tungsten carbide (WC) [P-6m2, hexagonal], zirconium impurity atoms dissolved, chemical potentials bounded by the elemental phases or spontaneous vacancy formation, competing compounds not considered
functional: PBEsol on r²SCAN geometries
remark: the same calculation in r2SCAN missed its lab check; may not be converged with the cell's size; this route is in doubt
equilibrium activation energy of diffusion by W vacancies, from its most stable site (W-rich): 10.10 eV
equilibrium activation energy of diffusion by W vacancies, from its most stable site (C-rich): 9.60 eV